Computed values

* gas-phase reaction Co(CO)3 → Co(CO)2 + CO: PBE0-D3(BJ) d(Co-C) to the leaving ligand in the reactant 1.806 Å, total Mayer-Wiberg bond order to the leaving ligand 0.74, relaxed force constant (1/compliance constant) of the scissile bond 245 N/m, q_Bader(leaving ligand) in the reactant -0.22 e, D_e to unrelaxed fragments 191 kJ/mol
* gas-phase reaction CoCp(CO)2 → CoCp(CO) + CO: PBE0-D3(BJ) d(Co-C) to the leaving ligand in the reactant 1.723 Å, total Mayer-Wiberg bond order to the leaving ligand 0.96, relaxed force constant (1/compliance constant) of the scissile bond 355 N/m, q_Bader(leaving ligand) in the reactant -0.19 e, D_e to unrelaxed fragments 166 kJ/mol